{"compound": "CsAgTe", "space_group": "P63/mmc", "method": "PBEsol", "hole effective mass m_h* harmonically averaged over directions [m_e]": 0.130, "modulus of rigidity (Hill average) [GPa]": 14.92, "E_VRH [GPa]": 37.80, "C11 [GPa]": 65.75, "C12 [GPa]": 30.81}
{"compound": "RaSnCl3F3", "space_group": "P1", "method": "MVS", "remark": "doubtful", "hole effective mass m_h* harmonically averaged over directions [m_e]": 6.280}
{"compound": "Fr4CuBr3", "space_group": "Cmmm", "method": "PBEsol", "hole effective mass m_h* harmonically averaged over directions [m_e]": 1.407, "modulus of rigidity (Hill average) [GPa]": 4.88, "E_VRH [GPa]": 12.71, "Poisson's ratio (Hill)": 0.302, "polycrystalline longitudinal elastic wave velocity v_l [km/s]": 1.843}
{"compound": "ZnGa6SiN8", "space_group": "P-42m", "method": "PBEsol", "remark": "doubtful", "hole effective mass m_h* harmonically averaged over directions [m_e]": 0.503}
{"compound": "RbNa2As", "space_group": "Fm-3m", "method": "vdW-DF3-opt1", "hole effective mass m_h* harmonically averaged over directions [m_e]": 0.173, "modulus of rigidity (Hill average) [GPa]": 12.29, "E_VRH [GPa]": 31.26, "C11 [GPa]": 42.06, "C12 [GPa]": 13.17}
{"compound": "C4BiSbO6", "space_group": "Cm", "method": "r2SCAN+D3(BJ)", "hole effective mass m_h* harmonically averaged over directions [m_e]": 0.695, "largest normal-mode wavenumber at the simulation cell's Brillouin-zone center [cm-1]": 1816, "energy relative to the composition-weighted average of C2BiO3 and C2SbO3 in their C2/m forms [meV atom⁻¹]": 1.472}
{"compound": "Cu2GaAlO4", "space_group": "P-6m2", "method": "r2SCAN", "remark": "doubtful: two programs disagree under PBEsol", "hole effective mass m_h* harmonically averaged over directions [m_e]": 3.187}
{"compound": "In2SnTe5", "space_group": "P1", "method": "v2-sregTM", "remark": "doubtful", "hole effective mass m_h* harmonically averaged over directions [m_e]": 0.498}
{"compound": "NaBaAs", "space_group": "F-43m", "method": "PBEsol", "remark": "doubtful", "hole effective mass m_h* harmonically averaged over directions [m_e]": 1.055}
{"compound": "CdZn4S2Se3", "space_group": "R3m", "method": "r2SCAN+D3(BJ)-ATM", "hole effective mass m_h* harmonically averaged over directions [m_e]": 0.322}
{"compound": "MgZn5CdSe7", "space_group": "Cm", "method": "PBEsol", "hole effective mass m_h* harmonically averaged over directions [m_e]": 0.278, "modulus of rigidity (Hill average) [GPa]": 23.70, "E_VRH [GPa]": 62.79, "Poisson's ratio (Hill)": 0.325, "polycrystalline longitudinal elastic wave velocity v_l [km/s]": 4.229}
{"compound": "NaRhTe2", "space_group": "P-3m1", "method": "r2SCAN", "hole effective mass m_h* harmonically averaged over directions [m_e]": 0.597}
{"compound": "La4Y2O9", "space_group": "P-3m1", "method": "r2SCAN", "hole effective mass m_h* harmonically averaged over directions [m_e]": 2.157}
{"compound": "CsTiO6Cl", "space_group": "P312", "method": "TASK", "remark": "doubtful", "hole effective mass m_h* harmonically averaged over directions [m_e]": 3.283}
{"compound": "Sr3VAsO8", "space_group": "R3m", "method": "rev-vdW-DF2", "remark": "doubtful", "hole effective mass m_h* harmonically averaged over directions [m_e]": 2.226}
{"compound": "GaAl4BAs6", "space_group": "Cm", "method": "PBEsol", "hole effective mass m_h* harmonically averaged over directions [m_e]": 0.205, "modulus of rigidity (Hill average) [GPa]": 43.25, "E_VRH [GPa]": 109.3, "Poisson's ratio (Hill)": 0.263, "empirical Vickers hardness estimate [GPa]": 6.531}